First-principles data

- amorphous In-Ga-Zn oxide (In:Ga:Zn = 2:1:2), O atom (neighbours Ga at 1.88 Å (which has 4 O), In at 2.06 Å (4 O), In at 2.23 Å (6 O); 1.68 Å from the defect) at an O vacancy (charge +2; the missing O was bonded to 1 In, 1 Ga and 1 Zn; nearest metals Ga at 1.9 Å, Zn at 2.0 Å, In at 2.6 Å, Ga at 3.3 Å and Ga at 3.3 Å): LAK with a full core hole on r2SCAN geometries (remark: such values missed their lab check; a learned potential made the glass; includes a lasting rearrangement of the glass) O K-edge XAS onset shift vs. the same atom in the defect-free structure -0.02 eV, O K-edge XANES centroid shift (same atom, with defect minus without) -0.04 eV
- amorphous In-Ga-Zn oxide (In:Ga:Zn = 2:3:1), O atom (of a hydroxyl; neighbours Ga at 1.96 Å (which has 5 O), Ga at 2.09 Å (5 O), In at 2.19 Å (6 O); H at 0.989 Å; 0.99 Å from the defect) at interstitial H (charge +1; as a hydroxyl; nearest metals Ga at 2.6 Å, Ga at 2.6 Å, In at 2.7 Å, Zn at 2.8 Å and Ga at 2.8 Å): LAK with a full core hole on r2SCAN geometries (remark: such values missed their lab check; a learned potential made the glass; includes a lasting rearrangement of the glass) O K-edge XAS onset shift vs. the same atom in the defect-free structure 2.19 eV, O K-edge XANES centroid shift (same atom, with defect minus without) 1.38 eV
- a-InGaO (In:Ga = 1:2), O atom (neighbours Ga at 1.86 Å (which has 4 O), Ga at 1.88 Å (4 O), In at 2.10 Å (6 O); 2.23 Å from the defect) at an O vacancy (charge 0; the missing O was bonded to 3 In and 1 Ga; nearest metals In at 1.7 Å, Ga at 2.1 Å, In at 2.3 Å, In at 2.4 Å and Ga at 3.0 Å): LAK with a full core hole on r2SCAN geometries (remark: such values missed their lab check; a learned potential made the glass) O K-edge XAS onset shift vs. the same atom in the defect-free structure -0.29 eV, O K-edge XANES centroid shift (same atom, with defect minus without) -0.01 eV
- a-GaZnO (Ga:Zn = 1:1), O atom (of a hydroxyl; neighbours Zn at 1.91 Å (which has 4 O), Zn at 1.99 Å (4 O), Ga at 2.35 Å (5 O); H at 0.993 Å; 0.99 Å from the defect) at interstitial H (charge +1; as a hydroxyl; nearest metals Zn at 2.2 Å, Zn at 2.5 Å, Ga at 2.7 Å, Zn at 2.7 Å and Ga at 2.8 Å): LAK with a full core hole on r2SCAN geometries (remark: such values missed their lab check; a learned potential made the glass; includes a lasting rearrangement of the glass) O K-edge XAS onset shift vs. the same atom in the defect-free structure 1.63 eV, O K-edge XANES centroid shift (same atom, with defect minus without) 0.67 eV